Compound  Symmetry  Functional  Formation energy from the elements [eV per atom]
TiSn2SiO8  P3m1  SevenNet-0 (machine-learned potential)  -2.11